Calculated properties

Within r2SCAN+U, LaMo(PO4)2 (P-3m1) is found to have a number of electrons in occupied 3p states per P atom of 1.0, a centroid of the occupied P 3p PDOS (E_VBM = 0) of -6.15 eV, a number of electrons in occupied 2p states per O atom of 5.0 and a centroid of the occupied O 2p PDOS (E_VBM = 0) of -3.88 eV. Mg3Sc4 (I4/mmm) was studied in DFT-r2SCAN, where its density of states at the Fermi energy equals 0.53 per eV per atom. Within r2SCAN+U+rVV10, TlV2Cl8 (C2/m) is found to have a volume scaling exponent of the magnetic moment of -0.02 and a bulk modulus of 13.3 GPa. PbCu2MnCl6 (R-3) was studied in r2SCAN+U, where its enthalpy of formation equals -1.1 eV per atom. Within DFT-r2SCAN, Na3Cd2NpS6 (C2/m) is found to have an enthalpy of formation of -1.3 eV per atom. Within r2SCAN+rVV10, PtS6Ta2 (C2/m) is found to have a volume of 19 Å³/atom. Within DFT-r2SCAN, ClF4K (I4/mcm) is found to have a Cl–F nearest-neighbor distance of 1.82 angstrom and a K–F nearest-neighbor distance of 2.72 angstrom. Within r2SCAN+rVV10, ordered Hg0.5Zn0.5Br2 (I4_1/a) is found to have a Zn–Br nearest-neighbor distance of 2.42 angstrom and a Hg–Br nearest-neighbor distance of 2.64 angstrom.